Calculations on H2 adsorbed on a full inhibitor layer of isopropanol (bound by iPrOH → C3H7O* + ½ H2; 3.4 per nm²) on clean copper (111) surface (surface cell area 1.48 nm²) with r2SCAN+rVV10 yield a closest approach of the molecule's H to any surface Cu atom of 2.95 angstrom and a sum of the Bader net atomic charges over the adsorbed molecule of -0.02 e.
Calculations on H2 adsorbed on Cu2O(100) with 5.6 bridging OH per nm² (a model of copper's native oxide), carrying the product of O-H* + Mo(NtBu)2(NMe2)2 → O-Mo(NtBu)2(NMe2)* + HNMe2 (1.43 nm² cell) with r2SCAN+rVV10 yield a closest approach of the molecule's H to any surface Cu atom of 2.91 angstrom and a sum of the Bader net atomic charges over the adsorbed molecule of -0.01 e.